formula; symmetry; case; theory; remark; result
GaNbS4 (gallium niobium sulfide); -; two-dimensional (2D) nanosheet; GGA-PBE; -; density of electronic states g(E) within roughly 0.2 eV on either side of the Fermi level 0.574 states/eV per atom
HfVSSe3; Pm; -; r²SCAN+rVV10; -; net spin moment 0.19 μ_B/atom
KFeSe2 (potassium iron selenide); C2/c; -; LDA; doubtful: the gap is so narrow that the bands may be crossed or inverted; calculated Eg (direct) 0.388 eV
Mg3ZnO4 (magnesium zinc oxide); Cmmm; -1% biaxial strain parallel to (001); GGA-PBEsol; -; calculated Eg (direct) 3.429 eV